crystal	space group	functional	remark	result	experiment
manganese platinum antimonide MnPt5Sb	P4/mmm	HSE06 hybrid DFT	doubtful: it includes the strain energy of another functional's geometry	formation enthalpy -0.57 eV atom⁻¹	-
manganese nitride Mn4N	Pm-3m	mTASK	-	density of states within about 0.2 eV of the Fermi energy 0.703 states/eV per atom; spin polarisation in the vicinity of the Fermi level 4.26 %; maximum local spin moment 3.854 μ_B	ordered moment 3.9 μB (for Mn, corner site, neutron diffraction)